We ran DFT-PBEsol on In2AlP2As (Cm) (-1% uniaxial strain along [010]) (remark: doubtful) and found that its mean electronic relative permittivity is 11.05 and its long-wavelength refractive index (mean over directions) is 3.325.

We ran DFT-PBEsol on CuAlTi2O6 (R3) (+2.4% biaxial strain in the (0001) plane) (remark: doubtful) and found that its mean electronic relative permittivity is 8.963 and its long-wavelength refractive index (mean over directions) is 2.994.

We ran DFT-PBE on Li4PbSe2I2 (P4/mmm) (+2.4% uniaxial strain along [100]) (remark: doubtful) and found that its mean electronic relative permittivity is 5.656 and its long-wavelength refractive index (mean over directions) is 2.378.

We ran r2SCAN+D3(BJ)-ATM on Al3AsSb2 (P3m1, #156) (remark: doubtful) and found that its mean electronic relative permittivity is 9.544 and its long-wavelength refractive index (mean over directions) is 3.089.

We ran DFT-PBEsol on Al4As3Sb (Cm, #8) (biaxial ε∥ = +3%, (010) plane) (remark: doubtful) and found that its mean electronic relative permittivity is 10.90 and its long-wavelength refractive index (mean over directions) is 3.302.

When cubic perovskite barium titanium oxide is calculated with DFT (LDA), the mean electronic relative permittivity is 6.854, the long-wavelength refractive index (mean over directions) is 2.618 and the birefringence (extraordinary less ordinary index) is 0.000. In experiments on it, the refractive index is 2.42 (cubic, paraelectric phase at the Curie point). In experiments on BaTiO3 (P4mm), the electronic permittivity is 5.8 (from n squared) and the size of the birefringence is 0.097 (single crystal, at 450 nm).

When LiCuS (lithium copper sulfide) (P6_3/mmc, #194) (+3% biaxial strain in (0001), no Poisson relaxation) is calculated with DFT-r2SCAN (remark: doubtful), the mean electronic relative permittivity is 7.227 and the long-wavelength refractive index (mean over directions) is 2.688.

We ran DFT (LDA) on ScAlN2 (scandium aluminum nitride) (P3m1, #156) (pressurized to 6 GPa) and found that its mean electronic relative permittivity is 5.924.